DFT results

| Compound | Symmetry | Functional | N(E) within ~0.4 eV of E<sub>F</sub> [states/eV per atom] |
|---|---|---|---|
| Al<sub>12</sub>Mo | Im-3, No. 204 | DFT-LDA | 0.336 |